Computed values

thermal ALD of tungsten on W(110) with W(CO)<sub>6</sub> as the precursor and 1,3-cyclohexadiene as the co-reactant (doses: 10 Pa for 2 s then 100 Pa for 10 s, with 5 s purges, chd: 1,3-cyclohexadiene) was studied in a mean-field microkinetic model on rev-vdW-DF2 (worse than guessing on published processes) (remark: this model missed its lab check; the model has no sink for the precursor's carbon, so any that stays limits growth; no growth of W, with solid WC favoured; that may be false, as this functional puts deposition too far uphill), where its net W gain per ALD cycle at a substrate temperature of 100 °C equals 0.00 atoms/nm² and its net W gain per ALD cycle at a substrate temperature of 200 °C equals 0.00 atoms/nm².